With r²SCAN, we obtain for Gd3Ag3GeSi2 (P-62m, No. 189) a formation energy from the elements of -0.6 eV atom⁻¹.
With r²SCAN, we obtain for HfPdPtGa (F-43m, No. 216) a L* (CIELAB colour) of 69, an a* value of 3, a b* value of 0.00 and a CIELAB chroma of 3.
With r2SCAN+rVV10 shifted to the HSE06 gap, we obtain for CeIBrF (R3m) a static index of refraction (electronic only) of 1.86, an optical dielectric constant of 3.47, a real part of the complex refractive index at 589 nm of 1.89, a birefringence Δn at long wavelengths of 0.019, an optical birefringence at 589 nm of 0.021 and an Abbe number of 41.
With r2SCAN+rVV10, we obtain for ordered YSb0.8As0.2 (I4/mmm, No. 139) a D(E_F) of 0.11 per eV per atom.
With r2SCAN+U, we obtain for CuZnW2O8 (P1) an atomic volume of 11 Å³ per atom.
Calculations on La2Pd4Sb3As (P-4m2) with r²SCAN yield a reflectance at 450 nm of 46 %, a reflectance at 550 nm of 47 %, a reflectance at 633 nm of 47 % and a reflectance at 650 nm of 46 %.
Calculations on Cu2FeGeTe4 (I-42m, No. 121) with r2SCAN+rVV10 yield an electron mass m* in the basal (ab) plane of 0.65 m_0 and an electron effective mass along [001] of 7.0 m_0.
With r2SCAN+U+rVV10, we obtain for Rb3Mn2Cl8 (C2/m, No. 12) an average Bader charge of Rb of 0.88 e, an average Bader charge of Mn of 1.47 e and an average Bader charge of Cl of -0.70 e.
With r²SCAN, we obtain for Nb4GeC2 (Cmcm, No. 63) an atomic volume of 14 Å³ per atom.
With r²SCAN, we obtain for AgZn3GaS5 (P1, No. 1) an electron effective mass in a direction tilted 4 degrees from the a axis of 0.19 m_0, an electron effective mass m* along a direction tilted 5° from the reciprocal axis b* of 0.22 m_0 and an electron effective mass along [001] of 0.22 m_0.
Calculations on AgCuFeO4 (C2/m) with HSE06 yield a calculated energy band gap of 0.9 eV.
With r²SCAN, we obtain for KLaO2 (R-3m) an average Bader charge of K of 0.81 e, an average Bader charge of La of 2.04 e and an average Bader charge of O of -1.42 e.
Calculations on Y2Cu3Au (Imm2, No. 44) with r²SCAN yield an absorptive part of the interband relative permittivity at 0.5 eV of 138, an absorptive part of the interband relative permittivity at 0.75 eV of 68, an absorptive part of the interband relative permittivity at 1 eV of 31, an absorptive part of the interband relative permittivity at 1.25 eV of 18, an absorptive part of the interband relative permittivity at 1.5 eV of 20 and an absorptive part of the interband relative permittivity at 2 eV of 12.
Calculations on Mg7Bi (Fm-3m, No. 225) with r²SCAN yield an unscreened intraband plasma energy of 5.88 eV, an energy of the lowest plasmon mode of 11.43 eV, a quasi-static Q_LSPR (−ε_1/ε_2) at 633 nm of 0.80, a solar energy absorption of an opaque layer of 21 %, a luminous transmittance of a 10 nm thick film of 14 % and a ⟨ε_2^inter⟩ (800–2500 nm) of 58.
With r²SCAN, we obtain for Fe3PtAl4 (P4/mmm, No. 123) an elastic constant C11 of 287 GPa, an elastic constant C12 of 26.8 GPa, an elastic constant C13 of 96.7 GPa, an elastic constant C33 of 226 GPa, an elastic constant C44 of 115 GPa and an elastic constant C66 of 48.0 GPa.
Calculations on Cu9SbAs2S12 (I-42m, No. 121) with HSE06 yield a calculated electronic band gap E_g with SOC included of 0.62 eV.
With r²SCAN, we obtain for Zr3Co2Zn3 (P-62m) a partial DOS of Zr 4d states at E_F per eV and Zr atom of 0.97, a partial DOS of Co 3d states at E_F per eV and Co atom of 0.44 and a partial DOS of Zn 3d states at E_F per eV and Zn atom of 0.015.
Calculations on NaTl5Br6 (C2/m, No. 12) with r2SCAN+rVV10 yield a Bader volume averaged over Na sites of 10.1 Å³, a Bader volume averaged over Tl sites of 32.6 Å³ and a Bader volume averaged over Br sites of 39.2 Å³.
Calculations on Ag6ZnF12 (R-3) with r²SCAN yield an ω_p of 0.73 eV, a Fermi-surface rms average of v_F of 0.91 ×10⁵ m/s, an interconnect figure of merit ρλ of 91.6 ×10⁻¹⁶ Ω m², a ħω_p,min of 0.64 eV, a max. plasma freq. of 0.87 eV and a ρλ along the most favorable axis of 66.1 ×10⁻¹⁶ Ω m².
Calculations on C8H16Au2N8Ni (C2/m, No. 12) with r2SCAN+rVV10 yield a formation energy from the elements of -0.1 eV atom⁻¹.
With r²SCAN, we obtain for La8Ir3 (R-3) a hyperbolic bandwidth of 0.00 eV and a ⟨ε_2^inter⟩ (800–2500 nm) of 39.
With r2SCAN+rVV10, we obtain for ordered Cs0.5Rb0.5ZnSb (P-3m1, No. 164) a per-atom electron population of the occupied Cs(5p) states of 6.0, an occupied Cs 5p band centre relative to the VBM of -9.60 eV, a per-atom electron population of the occupied Rb(4p) states of 6.0, an occupied Rb 4p band centre relative to the VBM of -11.90 eV, a per-atom electron population of the occupied Zn(3d) states of 10 and an occupied Zn 3d band centre relative to the VBM of -7.24 eV.
Calculations on Ca3Au4Al2 (C2/m, No. 12) with r²SCAN yield an unscreened intraband plasma energy of 4.01 eV, a smallest eigenvalue of the unscreened plasma frequency tensor of 3.20 eV, an energy of the lowest plasmon mode of 9.17 eV, a quasi-static Q_LSPR (−ε_1/ε_2) at 633 nm of 0.56, a solar energy absorption of an opaque layer of 34 % and a luminous transmittance of a 10 nm thick film of 32 %.
With r²SCAN, we obtain for W6Ni6C (Fd-3m) an ε_1 at 633 nm of -5.2 and an absorptive part ε_2 of the complex permittivity for 633 nm light of 30.